Computed values

| Formula | Space group | Functional | Remark | Result |
|---|---|---|---|---|
| Cd4S3Te | Pmm2 | Stillinger-Weber (force field) | - | G_VRH 33.72 GPa; VRH Young's modulus 84.25 GPa; Poisson's ratio (Hill) 0.249; longitudinal sound velocity vl (polycrystalline) 4.407 km s⁻¹; shear sound speed (polycrystalline) 2.547 km s⁻¹; θD^el 281.0 K |
| PdSeS | Pca21 | GGA-PBEsol | doubtful | G_VRH 24.73 GPa; VRH Young's modulus 63.01 GPa; Poisson's ratio (Hill) 0.274; longitudinal sound velocity vl (polycrystalline) 3.606 km s⁻¹; shear sound speed (polycrystalline) 2.012 km s⁻¹; θD^el 246.9 K |
| Mg2HgZn2Te5 | R3m | PET-OMat-S (machine-learned potential) | - | G_VRH 14.62 GPa; VRH Young's modulus 38.67 GPa; c11 58.38 GPa; c12 25.73 GPa; c13 22.83 GPa; c33 67.19 GPa |
| Rb4PdPtC4 | C2/m | PET-OMat-S+D3(BJ) (machine-learned potential) | - | G_VRH 16.23 GPa; VRH Young's modulus 42.44 GPa; Γ-point frequency of the computational cell's topmost phonon branch 1813 1/cm; formation energy referenced to the P-3m1 phases of Rb2PdC2 and Rb2PtC2 0.376 meV/atom; Poisson's ratio (Hill) 0.307; longitudinal sound velocity vl (polycrystalline) 3.643 km s⁻¹ |